monoclinic ZrO2 in P21/c, Ga on Zr's site next to a vacancy of O, charge -2, spin 1/2, on the O site with 3 Zr at a mean 2.09 Å, about C1 symmetry, nucleus: Zr with 7 O at 2.09 to 2.27 Å, 3.36 Å from the atom with the most spin by r²SCAN on HSE06 geometries (remark: hardly checked against measurements for such a metal; much of the isotropic part may be the PAW potential's error; the isotropic part is numerically unsure by about 3 MHz; the orbital term is left out, and may be large; the isotropic part lacks core polarization; in a test radical the isotropic part was over 25% off the all-electron value) → isotropic ⁹¹Zr hyperfine coupling a 15.7 MHz